formula  case  functional  remark  energy gained on bringing a Hf vacancy from far away to a neighbouring site [eV]
amorphous Hf₄₁Si₁₁N₄₈ with one Hf atom replaced by Au  mean value over the sites sampled  RPBE on r²SCAN geometries  not checked against measurements; a learned potential made the glass; some hops differ from the host atom's; sites were chosen for an easy hop of the host's atom  -0.45